DFT results

1. dried a-SiO2 with strained, exposed Si atoms and 1.4 free OH groups per nm², C atom (in C7H5CoO2; bonded to O and Co) of reacted CoCp(CO)2 (inserted into a surface Si-O bond), at a coverage of 0.69/nm²: HSE06 ΔSCF on r2SCAN+rVV10 geometries (remark: its lab check passed, but had no case like this; one small patch, and a learned potential made the glass; the surface is metastable, as it has a lower form; other products may be lower; less sure, as electrons probably drifted into a level that the hole pulls down) core-level C 1s binding energy (from the vacuum level of the adsorbate-free surface, calibrated to one measured line) 293.95 eV